Calculated properties

| Compound | Space group | Functional | Bulk modulus [GPa] |
|---|---|---|---|
| Ca2BiPO6 | Cmc21 | MACE-MPA-0+D3(BJ) (machine-learned potential) | 74 |
| Cu4Sn3Bi | Pmm2 | MACE-MPA-0 (machine-learned potential) | 66 |